First-principles data

crystal	symmetry	theory	electron effective mass [m0]
cubic potassium strontium osmium oxide (K₂SrOsO₆)	Fm3̄m, no. 225	r2SCAN	0.88